DFT results

## the reaction AlH(CH3)2I* + ScI2* → AlH(CH3)I* + Sc(CH3)I2* on Al/Sc-terminated Al3Sc(111)
harmonic transition-state theory on RPBE//rev-vdW-DF2 results
remark: close to its periodic image, so may depend on the cell's size; only an estimate, as no saddle converged
log10 k_fwd (s⁻¹ per site, unit coverages) at 200 °C: 8.2
log10 k_fwd (s⁻¹ per site, unit coverages) at 300 °C: 9.0
log10 k_fwd (s⁻¹ per site, unit coverages) at 400 °C: 9.6
log10 of the site-normalized backward rate constant in s⁻¹ at unit coverages, 300 °C: 7.8